First-principles data

Co2OS (R3m) by GGA-PBE → density of states within about 0.2 eV of the Fermi level 1.832 states/eV per atom, mean Fermi velocity 1.003 10⁵ m/s, largest spin moment on one atom 1.947 μB
Pb2FeNbO6 (P4/mmm) by GGA-PBEsol → density of states within about 0.2 eV of the Fermi level 0.313 states/eV per atom, spin polarisation near the Fermi level -47.22 %, largest spin moment on one atom 3.004 μB; vs experiment: PbFe0.5Nb0.5O3 (alloy, rhombohedral perovskite, R3): ordered moment 2.55 μB (polycrystal, for Fe, 4.2 K, neutron diffraction)
PtCoO2 delafossite, uniaxial strain ∥ [0001]: +3%, transverse dimensions constant by GGA-PBE (remark: doubtful) → density of states within about 0.2 eV of the Fermi level 0.228 states/eV per atom
Nb3Ga (Pm-3n), same cell size and shape as V3Ga by GGA-PBE → density of states within about 0.2 eV of the Fermi level 1.010 states/eV per atom